ZnSb4(NH3)6S7 (#2) by r²SCAN+rVV10 → bulk modulus divided by modulus of rigidity 2.20, longitudinal sound velocity 3.28 km/s, transverse sound velocity 1.75 km/s, average speed of sound 1.95 km/s, Debye temp. 242 K, minimum phonon thermal conductivity 0.66 W/(m·K)
Ti4Sn2CP (P-3m1) by DFT-r2SCAN → atomic volume 16.3 Å3/atom
Rb2HgMnBr6 (#12) by DFT-HSE06 → max. abs. magnetic moment per Mn atom (within atomic spheres) 4.52 μ_B
Fr2NaSb (#194), 121Sb Mössbauer spectrum by r²SCAN+rVV10 → isomer shift at Sb nuclei (InSb standard) 0.70 mm/s, Sb Mössbauer quadrupole coupling constant e²qQ 0.19 mm/s, EFG V_zz (Sb) -0.43 ×10²¹ V/m², asymmetry parameter η of the Sb EFG tensor 0.00
Cs2PuBr4Cl2 (#12) by r²SCAN+rVV10 → atomic volume 34.7 Å3/atom
Sr6CaMg5 (Cmmm) by DFT-r2SCAN → reflectivity for light of wavelength 450 nm 55 %, reflectivity for light of wavelength 550 nm 55 %, reflectivity for light of wavelength 633 nm 56 %, reflectivity for light of wavelength 650 nm 58 %
Ba3Ru4Ga4 (#217) by DFT-r2SCAN → atomic volume 22.6 Å3/atom
Sr2BN2H (#62) by DFT-r2SCAN → B–N nearest-neighbor distance 1.33 Å, Sr–H nearest-neighbor distance 2.50 Å
potassium permanganate (#62) by DFT-r2SCAN → elastic stiffness C44 1.7 GPa, elastic stiffness C55 13.4 GPa, elastic stiffness C66 7.9 GPa
Na2CuMgF6 (#14) by r²SCAN+U → average Bader volume of Na 8.1 Å^3, average Bader volume of Cu 8.6 Å^3, average Bader volume of Mg 4.4 Å^3, average Bader volume of F 14.0 Å^3
PdPtSn (#194) by DFT-r2SCAN → Im ε_inter at ħω = 0.5 eV 11, Im ε_inter at ħω = 0.75 eV 5.3, Im ε_inter at ħω = 1 eV 9.1, Im ε_inter at ħω = 1.25 eV 14, Im ε_inter at ħω = 1.5 eV 20, Im ε_inter at ħω = 2 eV 12
Sr2TaWO6 (Fm-3m) by r²SCAN+U → atomic volume 13.3 Å3/atom